First-principles data

Compound; Case; Theory; Remark; Result
Rh(CH2CHCH2)(CH2CHCH) adsorbed on Al/Rh-terminated RhAl(110) precovered with 11.9 Al per nm²; 1.01 nm² cell; optB88-vdW//rev-vdW-DF2; the same calculation in rev-vdW-DF2 missed its lab check on clean surfaces; "formation energy w.r.t. Rh(s) + CH4(g) + H2(g) 4.65 eV; shift in adsorption energy vs. the clean surface (positive if weaker) -0.39 eV"
interstitial Li near the interface of HfO2/SiO2 on Si(001) (model 2); 2.3 Å into the amorphous SiO2 from interface 3, the second interface of SiO2 with HfO2, bonded to 2 O at charge +1, Fermi level at the VBM of Si, against bcc Li; r²SCAN; "one site in one model; not checked against measurements"; formation energy (q = +1) -1.99 eV
Al(CH3)2 adsorbed on Al-terminated D023-ZrAl3(110); -; optB88-vdW//rev-vdW-DF2; "the same calculation in rev-vdW-DF2 missed its lab check; some starts fell apart, so it may be short-lived"; formation energy w.r.t. Al(s) + CH4(g) + H2(g) 0.45 eV
C_i near the interface of nitrided SiO2 with polar-face 4H-SiC; 0.6 Å into the amorphous SiO2 from interface 2, the C face, (000-1), of 4H-SiC against nitrided SiO2, bonded to 1 C + 3 Si at charge +2, bonded to 1 C + 2 Si at charge -4, Fermi level at the VBM of 4H-SiC, against graphite; HSE; "one site in one model; includes a wider rearrangement of the stack; its rebonding leaves an atom further out short of a bond; the defect moves or rebonds away from this site; not checked against measurements"; formation energy (q = -2) 9.27 eV